crystal, space group, case, method, remark, result
C6H9N3S2, P21, -, rVV10, -, shortest C–X distance (X in the first shell) 1.084 Å; distance from carbon to the furthest atom in its first coordination sphere 1.694 Å
C2H6N4Se2, P21/c, -, r²SCAN+D3(BJ), -, shortest C–X distance (X in the first shell) 1.313 Å; distance from carbon to the furthest atom in its first coordination sphere 1.483 Å
Ge4Si5C3, Pm, -, r2SCAN, -, shortest C–X distance (X in the first shell) 1.910 Å; distance from carbon to the furthest atom in its first coordination sphere 2.124 Å
C6H9NO4S, P21/c, -, HSE06+D3, -, shortest C–X distance (X in the first shell) 1.078 Å; distance from carbon to the furthest atom in its first coordination sphere 1.395 Å
CClF3, Cmc21, at 4.5 GPa, HSE06+D3, doubtful: two programs disagree under rVV10, shortest C–X distance (X in the first shell) 1.331 Å; distance from carbon to the furthest atom in its first coordination sphere 1.332 Å; relative change in volume ΔV/V0 -23.81 %
C4F12O5Sb2, C2/c, -, r²SCAN+D3(BJ), -, shortest C–X distance (X in the first shell) 1.252 Å; distance from carbon to the furthest atom in its first coordination sphere 1.339 Å
C16F8I2, P21/c, -, r²SCAN+D3(BJ), -, shortest C–X distance (X in the first shell) 1.219 Å; distance from carbon to the furthest atom in its first coordination sphere 1.415 Å
Ge2Sn3C3, Pm, -, r2SCAN, -, shortest C–X distance (X in the first shell) 1.539 Å; distance from carbon to the furthest atom in its first coordination sphere 2.250 Å
C6H11I3N2O, P21/c, -, PBEsol, -, shortest C–X distance (X in the first shell) 1.090 Å; distance from carbon to the furthest atom in its first coordination sphere 1.490 Å
coronene (C24H12), -, -, HSE06+D3, -, shortest C–X distance (X in the first shell) 1.082 Å; distance from carbon to the furthest atom in its first coordination sphere 1.418 Å
C7H6Cl4N2O2, Cc, -, HSE06+D3, -, shortest C–X distance (X in the first shell) 1.080 Å; distance from carbon to the furthest atom in its first coordination sphere 1.576 Å
C3BrN, P21/m, -, HSE06+D3, -, shortest C–X distance (X in the first shell) 1.160 Å; distance from carbon to the furthest atom in its first coordination sphere 1.357 Å
Y2FeC2, C2/m, -, PBEsol, -, shortest C–X distance (X in the first shell) 1.847 Å; distance from carbon to the furthest atom in its first coordination sphere 1.879 Å
C10F8, P21/c, -, rVV10, -, shortest C–X distance (X in the first shell) 1.344 Å; distance from carbon to the furthest atom in its first coordination sphere 1.445 Å
C4H2N2O4, P21/c, -, r²SCAN+D3(BJ), -, shortest C–X distance (X in the first shell) 1.209 Å; distance from carbon to the furthest atom in its first coordination sphere 1.532 Å
C6H5NO3, P21/m, -, HSE06+D3, -, shortest C–X distance (X in the first shell) 1.078 Å; distance from carbon to the furthest atom in its first coordination sphere 1.498 Å
C10H10Br2O2, Cc, -, HSE06+D3, -, shortest C–X distance (X in the first shell) 1.085 Å; distance from carbon to the furthest atom in its first coordination sphere 1.505 Å
C5FeO5, C2/c, -, r²SCAN+D3(BJ), -, shortest C–X distance (X in the first shell) 1.140 Å; distance from carbon to the furthest atom in its first coordination sphere 1.145 Å
Ge3Si2C, Cm, -, r2SCAN, -, shortest C–X distance (X in the first shell) 2.017 Å; distance from carbon to the furthest atom in its first coordination sphere 2.057 Å
C6Cl6, P21/c, -, HSE06+D3, -, shortest C–X distance (X in the first shell) 1.397 Å; distance from carbon to the furthest atom in its first coordination sphere 1.397 Å
Ti2CN, C2/m, -, r2SCAN, -, shortest C–X distance (X in the first shell) 2.127 Å; distance from carbon to the furthest atom in its first coordination sphere 2.149 Å
C12H8AuN5O3, C2, -, r²SCAN+D3(BJ), -, shortest C–X distance (X in the first shell) 1.081 Å; distance from carbon to the furthest atom in its first coordination sphere 1.421 Å
C6H14N4O6, P21/c, -, HSE06+D3, -, shortest C–X distance (X in the first shell) 1.087 Å; distance from carbon to the furthest atom in its first coordination sphere 1.336 Å
C6H8O5, P2/c, -, HSE06+D3, -, shortest C–X distance (X in the first shell) 1.081 Å; distance from carbon to the furthest atom in its first coordination sphere 1.391 Å